First-principles data

compound; symmetry; system; functional; result; expt.
Mn4K2S5; C2/m; -; r2SCAN; volume 25.4 Å³ per atom; -
RuBe2; P4/nmm; -; r2SCAN; formation energy per atom -0.29 eV atom⁻¹; -
VLaKO4; P4/nmm; -; r²SCAN+rVV10; magnetic moment per atom 0.00 Bohr magnetons per atom; -
CuBaBS3; C2/m; -; HSE06; HSE06 band gap 2.36 eV; -
AlTiGe; I41/amd; -; r2SCAN; "volumetric mass density 5.14 g/cm3; energy above the lowest-energy combination of other phases 155 meV per atom; cohesion energy 4.39 eV atom⁻¹; DOS at E_F 0.57 per eV per atom"; -
LaLiRb2Br6; Fm-3m; -; DD-r²SCANH with spin-orbit coupling; DD-r2SCANH minimum direct gap minus fundamental gap 0.00 eV; -
EuBO3; R-3c; -; PBEsol; f-electron excitation energy to the unoccupied bands in the Hubbard-I approximation 8.6 eV; -
Fe4Sr4O11; Pmm2; -; r2SCAN; magnetic moment per atom 0.00 Bohr magnetons per atom; -
K2VH7; P3m1; no spin; r2SCAN; "volumetric mass density 1.51 g/cm3; cohesion energy 2.31 eV atom⁻¹"; -
Cs4RbI5; I4/m; -; r2SCAN; formation energy per atom -1.76 eV atom⁻¹; -
Li2Se; F-43m; -; r2SCAN; "volumetric mass density 3.10 g/cm3; energy above the lowest-energy combination of other phases 218 meV per atom; cohesion energy 3.11 eV atom⁻¹"; "Li2Se (Fm-3m): cohesive energy = 3.34 eV per atom (heats of formation); Li2Se (fluorite, Fm-3m): density = 2.83 g/cm³ (X-ray)"
PbSnO3; R3m; -; r²SCANh; formation energy per atom -1.55 eV atom⁻¹; -
OsCrF8; C2/m; -; r²SCAN+U; "largest local moment 2.21 μ_B; μ_0M_s 0.00 T; energy of the lowest non-ferromagnetic order relative to the ferromagnetic state -37 meV per magnetic atom"; -
MoCsTeO6; Imma; -; PBE; "volumetric mass density 5.16 g/cm3; energy above the lowest-energy combination of other phases 81 meV per atom; cohesion energy 4.71 eV atom⁻¹; DOS at E_F 0.12 per eV per atom"; -
SrHgF4; I41/amd; -; r²SCAN+rVV10; "volumetric mass density 6.73 g/cm3; energy above the lowest-energy combination of other phases 10 meV per atom; cohesion energy 4.00 eV atom⁻¹"; -
CsCuF4; P4/mmm; -; PBE; "largest local moment 0.66 μ_B; μ_0M_s 0.00 T; energy of the lowest non-ferromagnetic order relative to the ferromagnetic state -40 meV per magnetic atom"; -